DFT results

Formula & Space group & Method & Result & expt. \\
\hline
CaSO4 & I41/amd & r2SCAN shifted to the HSE06 gap & refractive index at long wavelengths 1.63; electronic permittivity 2.67; refractive index at 589 nm 1.64; birefringence at long wavelengths 0.056; birefringence at 589 nm 0.058; Abbe number 81 & CaSO4 (anhydrite, Cmcm): refractive index 1.58 (at 589 nm, single listed index), electronic permittivity 2.5 (polycrystal, optical frequencies), size of the birefringence 0.044 (single crystal, average value for the natural mineral) \\
O$_{6}$PuSr$_{2}$V & P2$_{1}$/c, monoclinic & r2SCAN+U & other spins edge below the valence band top 1.59 eV; other spins edge above the conduction band bottom 0.94 eV & - \\
Br$_{3}$KNi & P6$_{3}$/mmc, hexagonal & DFT-HSE06 & computed band gap 3.56 eV & - \\
NaAgCu2F8 & I-4 & DFT-r2SCAN & distance to the next valence band 0.64 eV & - \\